| Compound | Theory | n-SBH [eV] |
|---|---|---|
| Sc(0001) on LaOCl(001) (matlockite structure) | r2SCAN+rVV10 with HSE06 band edges | 0.766 |